Calculated properties

| Formula | Symmetry | System | Method | Remark | Result |
|---|---|---|---|---|---|
| Mn3AgN | #115 | -1% biaxial strain parallel to (001) | MACE-MPA-0 (machine-learned potential) | doubtful | E(ε) − E(0) 1.540 meV atom⁻¹; average in-plane stress (tensile positive) -2.026 GPa |
| α-GeSe | - | -0.8% biaxial strain parallel to (100) | LDA | - | E(ε) − E(0) 1.306 meV atom⁻¹; average in-plane stress (tensile positive) -0.976 GPa |
| pyrite-type OsSe2 | - | -3.6% (001) biaxial strain, out-of-plane dimension fixed | PBEsol | doubtful | E(ε) − E(0) 73.36 meV atom⁻¹ |
| NbNO | #109 | -1.5% biaxial strain parallel to (001) | PBEsol | - | E(ε) − E(0) 5.878 meV atom⁻¹; average in-plane stress (tensile positive) -4.491 GPa |
| ordered Ga0.4Al0.6As0.6Sb0.4 | #160 | +3% biaxial strain parallel to (11-20) | SevenNet-l3i5 (machine-learned potential) | - | E(ε) − E(0) 14.21 meV atom⁻¹; average in-plane stress (tensile positive) 2.808 GPa |
| ordered Sn0.25Ge0.25Si0.5O2 | #47 | +2% biaxial strain parallel to (001) | PET-MAD-S 1.6 (machine-learned potential) | - | E(ε) − E(0) 16.09 meV atom⁻¹; average in-plane stress (tensile positive) 13.29 GPa |
| ordered ZnSe0.5Te0.5 | #156 | +4.5% shear, axes [11-20] and [1-100] | PET-OMAD-S (machine-learned potential) | - | E(ε) − E(0) 3.949 meV atom⁻¹; shear stress σ_s 1.110 GPa |
| Li2GeS3 | Cc | +2.25% shear strain between [001] and [010] | PBE | - | E(ε) − E(0) 0.762 meV atom⁻¹; shear stress σ_s 0.522 GPa |
| ordered MoSe0.5S1.5 | - | free-standing 2D crystal, ε = +2.4% along the shortest lattice translation, zero transverse strain | PET-MAD-S 1.6 (machine-learned potential) | - | E(ε) − E(0) 6.454 meV atom⁻¹; 2D uniaxial stress σ (positive in tension) 2.809 N/m |
| Bi2Se | #164 | +2.4% uniaxial strain parallel to [11-20] | GFN1-xTB (tight binding) | doubtful: it relaxed to a cell whose proportions differ from the given one's by over 8% | E(ε) − E(0) -3.614 meV atom⁻¹; longitudinal stress in uniaxial tension (+) or compression (−) 0.722 GPa |
| TaGe2 | #180 | +1.5% uniaxial strain parallel to [0001] | PBEsol | doubtful | E(ε) − E(0) 4.308 meV atom⁻¹ |
| ordered Hg0.5Cd0.5Se0.5Te0.5 | #25 | -4.5% biaxial strain parallel to (010) | LDA | - | E(ε) − E(0) 28.15 meV atom⁻¹; average in-plane stress (tensile positive) -3.241 GPa |
| In2Ga5As2Sb5 | Cm | -0.5% biaxial strain in the (100) plane | PBEsol | - | E(ε) − E(0) 0.516 meV atom⁻¹; average in-plane stress (tensile positive) -0.521 GPa |
| ordered Cd0.125Hg0.125Zn0.75S | #156 | +2.25% shear, axes [11-20] and [1-100] | PET-OMAD-S (machine-learned potential) | - | E(ε) − E(0) 0.843 meV atom⁻¹; shear stress σ_s 0.587 GPa |
| SiO2 | #5 | -3% uniaxial strain parallel to [010] | optB88-vdW | - | E(ε) − E(0) 3.051 meV atom⁻¹; longitudinal stress in uniaxial tension (+) or compression (−) -1.815 GPa |
| Al2NP | #156 | +1% biaxial strain parallel to (0001) | LDA | - | E(ε) − E(0) 2.015 meV atom⁻¹; average in-plane stress (tensile positive) 2.258 GPa |
| ZrSnN2Cl2 | - | free-standing 2D crystal, biaxially strained in plane by +2% | CHGNet 0.3.0 (machine-learned potential) | - | E(ε) − E(0) 5.793 meV atom⁻¹; average in-plane stress (tensile positive) 2.372 N/m |
| InGaAl2Sb4 | P-4m2 | -1% uniaxial strain along [110] | PET-OMAD-S+D3(BJ) (machine-learned potential) | - | E(ε) − E(0) 0.389 meV atom⁻¹; longitudinal stress in uniaxial tension (+) or compression (−) -0.425 GPa |
| Cu3Al | #59 | -2% biaxial strain parallel to (001) | PET-OMat-S (machine-learned potential) | - | E(ε) − E(0) 7.053 meV atom⁻¹; average in-plane stress (tensile positive) -4.951 GPa |
| ordered W0.5Mo0.5S2 | - | free-standing 2D crystal, ε = +2% along the shortest lattice translation, zero transverse strain | GFN1-xTB (tight binding) | - | E(ε) − E(0) 3.645 meV atom⁻¹; 2D uniaxial stress σ (positive in tension) 1.873 N/m |
| Ba2YTaO6 | P4/mmm | +2% uniaxial strain along [110] | PBEsol | - | E(ε) − E(0) 4.459 meV atom⁻¹; longitudinal stress in uniaxial tension (+) or compression (−) 4.844 GPa |
| ordered Sc0.25In0.25Al0.5N | #10 | +2% (001) biaxial strain, out-of-plane dimension fixed | PET-OMat-S (machine-learned potential) | - | E(ε) − E(0) 12.60 meV atom⁻¹; average in-plane stress (tensile positive) 9.345 GPa |
| FeCo2 | #160 | +3% biaxial strain parallel to (10-10) | SevenNet-l3i5 (machine-learned potential) | - | E(ε) − E(0) 20.07 meV atom⁻¹; average in-plane stress (tensile positive) 8.671 GPa |
| MgZn2O3 | #44 | +3% (001) biaxial strain, out-of-plane dimension fixed | SevenNet-l3i5 (machine-learned potential) | - | E(ε) − E(0) 17.11 meV atom⁻¹; average in-plane stress (tensile positive) 6.955 GPa |
| ordered NaTa0.5Nb0.5O3 | #146 | +3% (0001) biaxial strain, out-of-plane dimension fixed | SevenNet-0+D3(BJ) (machine-learned potential) | - | E(ε) − E(0) 18.08 meV atom⁻¹; average in-plane stress (tensile positive) 7.321 GPa |
| Ba4PbTi5O15 | P4/mmm | -0.5% uniaxial strain along [110] | MACE-MPA-0 (machine-learned potential) | - | E(ε) − E(0) 0.267 meV atom⁻¹; longitudinal stress in uniaxial tension (+) or compression (−) -1.324 GPa |
| TiAsCl | #156 | +1% biaxial strain parallel to (0001) | r2SCAN+rVV10 | - | E(ε) − E(0) 1.470 meV atom⁻¹; average in-plane stress (tensile positive) 1.203 GPa |
| In2GaAs3 | Imm2 | +6.75% shear strain between [001] and [100] | vdW-DF2 | - | E(ε) − E(0) 12.84 meV atom⁻¹; shear stress σ_s 2.014 GPa |
| ordered Sr0.5Ca0.5CO3 | #26 | +2.25% biaxial strain parallel to (001) | CHGNet 0.3.0 (machine-learned potential) | - | E(ε) − E(0) 3.131 meV atom⁻¹; average in-plane stress (tensile positive) 1.708 GPa |
| ordered CdS0.5Se0.5 | #187 | +2.4% (0001) biaxial strain, out-of-plane dimension fixed | r2SCAN | - | E(ε) − E(0) 11.34 meV atom⁻¹; average in-plane stress (tensile positive) 3.582 GPa |
| Nb3AsP2 | #5 | -0.8% biaxial strain parallel to (001) | PBEsol | - | E(ε) − E(0) 3.224 meV atom⁻¹; average in-plane stress (tensile positive) -3.760 GPa |
| ordered Mg2Sn0.5Si0.5O4 | #216 | +3% biaxial strain parallel to (001) | PBE | - | E(ε) − E(0) 12.12 meV atom⁻¹; average in-plane stress (tensile positive) 5.961 GPa |